Calculated properties

Crystal  Symmetry  System  Method  Lowest optical phonon at the zone centre (negative if imaginary) [cm⁻¹]
Cs$_2$NaIrCl$_6$  Fm-3m, #225  -  SevenNet-l3i5 (machine-learned potential)  29.67
HfZrO2Se2  Pmm2  at 2 GPa  GGA-PBEsol  28.10
Pt2AgCu4  R3m  -  SevenNet-0 (machine-learned potential)  31.43
gallium(III) arsenate  P2$_1$/c, #14  -  SevenNet-l3i5 (machine-learned potential)  130.6
Pb$_2$H$_2$Cl$_4$  P2$_1$/c, #14  -  rVV10  26.04
InGaP$_2$  P3m1, #156  -  GGA-PBEsol  60.27
body-centered tetragonal niobium(IV) oxide  I4$_1$/a, #88  P = 1.5 GPa  GGA-PBEsol  66.59
Ag$_7$Al  I4/mmm, #139  -  GFN1-xTB (tight binding)  63.62